Calculated properties

CuTaNbSb3 in #24 was studied in DFT (PBEsol), where its volume equals 19.3 A^3/atom.

Within PET-OMat-S (machine-learned potential), AuZn5 in #11 (-0.75% biaxial strain in the (010) plane) is found to have a volume of 15.6 A^3/atom.

Within HSE06 hybrid DFT, SrNb2S6 in P-31m is found to have a volume of 24.8 A^3/atom.

Within DFT (PBEsol), CoPd4Ni8 in C2/m is found to have a volume of 11.8 A^3/atom.

GeSiO3 in #221 was studied in DFT (PBEsol), where its volume equals 9.2 A^3/atom.

Within r2SCAN meta-GGA, ScSn2TaO6 in #123 is found to have a volume of 13.3 A^3/atom.

Within MACE-MPA-0 (machine-learned potential), Pb3SeTe2 in #139 (at 3 GPa) is found to have a volume of 31.6 A^3/atom.

Within HSE06 hybrid DFT, Ni3Ag6InSb in #8 (-1% uniaxial strain along [010]) is found to have a volume of 16.3 A^3/atom.

Within DFT-LDA, VSnS2Se2 in Pm (+3% biaxial strain in the (100) plane) is found to have a volume of 20.9 A^3/atom.

Within GFN1-xTB (tight binding), In3Ga4BAs8 in #156 is found to have a volume of 23.3 A^3/atom.

AgAlPbSe4 in #82 was studied in PET-OMAD-S (machine-learned potential), where its volume equals 26.9 A^3/atom.

Ruddlesden–Popper Sr3V2O7 (+2.4% uniaxial strain along [100]) was studied in r2SCAN meta-GGA, where its volume equals 12.6 A^3/atom.

Within rev-vdW-DF2, AgS2TaO7 in Cmcm (-1.6% biaxial strain in the (100) plane) is found to have a volume of 13.6 A^3/atom.

Ni4Ge in #2 was studied in DFT (PBEsol), where its volume equals 10.9 A^3/atom.

Within DFT (PBEsol), CsRbH2 in #123 is found to have a volume of 24.0 A^3/atom.

Within HSE12s, Y2PdMn3Ga4 in #115 is found to have a volume of 19.7 A^3/atom.